Simulation summary

compound	system	functional	remark	net areal charge of the O from Bader (QTAIM) partitioning [e/nm²]
L10 TiAl(101) / 7.2 O atoms per nm² / L10 TiAl(101) junction	layers listed bottom to top, parallel close-packed rows, the two electrodes aligned	DFT (r2SCAN)	an idealized interface	-11.6